First-principles data

La2RuZnC (space group P4/mmm) by r²SCAN -> ρλ product along the least favorable axis 19.2 ×10⁻¹⁶ Ω m²
HfAgZn (space group No. 129) by r²SCAN -> ρλ product along the least favorable axis 15.7 ×10⁻¹⁶ Ω m²
La<sub>5</sub>Au<sub>2</sub>Sn (space group No. 140) by r²SCAN -> ρλ product along the least favorable axis 36.1 ×10⁻¹⁶ Ω m², transport spin polarization P<sub>t</sub> -12 %
Cu<sub>5</sub>Au<sub>7</sub> (space group No. 12) by r²SCAN -> ρλ product along the least favorable axis 11.2 ×10⁻¹⁶ Ω m²
La2CoAgGa (space group P21/m) by r²SCAN -> ρλ product along the least favorable axis 35.8 ×10⁻¹⁶ Ω m², transport spin polarization P<sub>t</sub> 11 %
CaLa<sub>2</sub>PdIn<sub>3</sub>Ge<sub>2</sub> (space group No. 38) by r²SCAN -> ρλ product along the least favorable axis 33.8 ×10⁻¹⁶ Ω m²
Y<sub>2</sub>MnIr<sub>2</sub> (space group No. 71) by r²SCAN -> ρλ product along the least favorable axis 24.2 ×10⁻¹⁶ Ω m²
CaYAu<sub>6</sub> (space group No. 12) by r²SCAN -> ρλ product along the least favorable axis 15.0 ×10⁻¹⁶ Ω m²
Y<sub>2</sub>Cu<sub>7</sub> (space group No. 166) by r²SCAN -> ρλ product along the least favorable axis 15.5 ×10⁻¹⁶ Ω m²
Sr<sub>3</sub>NiRh<sub>2</sub>O<sub>9</sub> (space group No. 164) by r2SCAN+U -> ρλ product along the least favorable axis 81.6 ×10⁻¹⁶ Ω m², transport spin polarization P<sub>t</sub> -100 %
Y<sub>6</sub>Co<sub>2</sub>In (space group No. 71) by r²SCAN -> ρλ product along the least favorable axis 56.1 ×10⁻¹⁶ Ω m², transport spin polarization P<sub>t</sub> 21 %
CoPtIrO6 (space group P-31c) by r2SCAN+U -> ρλ product along the least favorable axis 213 ×10⁻¹⁶ Ω m², transport spin polarization P<sub>t</sub> 98 %
Sr<sub>2</sub>PdAu (space group No. 11) by r²SCAN -> ρλ product along the least favorable axis 37.0 ×10⁻¹⁶ Ω m²
ZrNiZn4 (space group Pmma) by r²SCAN -> ρλ product along the least favorable axis 22.1 ×10⁻¹⁶ Ω m²
ordered HfTa<sub>0.5</sub>Nb<sub>2.5</sub> (space group No. 139) by r²SCAN -> ρλ product along the least favorable axis 10.3 ×10⁻¹⁶ Ω m²
Y<sub>2</sub>Ni<sub>3</sub>ZnSn<sub>4</sub> (space group No. 115) by r²SCAN -> ρλ product along the least favorable axis 21.7 ×10⁻¹⁶ Ω m²
ScRuPdAl (space group No. 99) by r²SCAN -> ρλ product along the least favorable axis 28.2 ×10⁻¹⁶ Ω m²
Nb<sub>3</sub>Mn<sub>8</sub>Si (space group No. 156) by r²SCAN -> ρλ product along the least favorable axis 38.2 ×10⁻¹⁶ Ω m²
Y<sub>2</sub>ZnAl<sub>3</sub> (space group No. 194) by r²SCAN -> ρλ product along the least favorable axis 18.6 ×10⁻¹⁶ Ω m²
Ba<sub>2</sub>Sr<sub>2</sub>In<sub>2</sub>N (space group No. 141) by r²SCAN -> ρλ product along the least favorable axis 235 ×10⁻¹⁶ Ω m², transport spin polarization P<sub>t</sub> -23 %
NiRhGa<sub>2</sub> (space group No. 123) by r²SCAN -> ρλ product along the least favorable axis 14.7 ×10⁻¹⁶ Ω m²
Ta<sub>3</sub>GaN (space group No. 63) by r²SCAN -> ρλ product along the least favorable axis 32.9 ×10⁻¹⁶ Ω m²
WP2 (space group C2/m) by r²SCAN -> ρλ product along the least favorable axis 44.2 ×10⁻¹⁶ Ω m²
Ca2InGa6 (space group P-3m1) by r²SCAN -> ρλ product along the least favorable axis 26.2 ×10⁻¹⁶ Ω m²